According to transition-state theory on ωB97M-V//r²SCAN+rVV10, dimethylbis(methylcyclopentadienyl)hafnium adsorbed on amorphous SiO₂ film surface with an areal OH density of 4.1/nm² (lateral cell area 1.45 nm², under 10 Pa of gas) (remark: not checked against measurements; one patch of a glass that a learned potential made; the slab has a lower form) has a log₁₀ of the equilibrium fractional surface coverage of the undissociated molecule at 250 °C, reactions excluded of -3.7.